{"compound": "W-Ir-Rh-Co compound W4Ir3RhCo2", "space_group": "C2", "method": "DFT (PBEsol)", "average volume per atom [Å³ per atom]": 13.9}
{"compound": "CuGe2Bi3", "space_group": "Cc", "system": "under 1 GPa pressure", "method": "DFT (PBEsol)", "average volume per atom [Å³ per atom]": 29.7}